DFT results

Q: What does r²SCAN give for monoclinic MnPd$_{3}$Ga in C2/c?
A: The ΔE$_{f}$ is -0.6 eV per atom.